DFT results

Calculations on orthorhombic Ca2AsF3 (P2221, no. 17) with DFT-r2SCAN yield a bulk modulus K of 66 GPa.
With phonons alone in r2SCAN, at 300 K, we obtain for hexagonal Ti5PS4 (P-6m2, no. 187) (spin-orbit: if heavy) a resistivity due to phonon scattering at 300 K, calculated with the r2SCAN functional and any correction for spin-orbit interaction of 60.77 micro-ohm cm and an electronic mean free path ℓ at T = 300 K from r²SCAN, with any spin–orbit coupling correction included of 5.2 nm.
Calculations on hexagonal Tl2HfSi3O9 (P63/m, no. 176) with DFT-r2SCAN yield a D_calc of 6.24 g cm⁻³, a decomposition energy (negative if stable) of -20 meV per atom and a cohesive energy of 6.13 eV/atom.
With DFT-HSE06, we obtain for orthorhombic Al5O3N3 (Pmm2, no. 25) a calculated band-gap energy of 5.04 eV.
Calculations on rhombohedral ScSb(BO3)2 (R-3, no. 148) with DFT-r2SCAN yield a calculated band-gap energy of 3.43 eV.
Calculations on rhombohedral AuSbTe3 (R-3m, no. 166) with r2SCAN+D4 yield a total magnetic moment per atom of 0.00 μB/atom.
Calculations on tetragonal HfZrAl6 (I4mm, no. 107) with DFT-PBEsol yield a total magnetic moment per atom of 0.00 μB/atom.
With DFT-r2SCAN, we obtain for MgB2N2 (R-3m) a heat of formation of -0.69 eV/atom.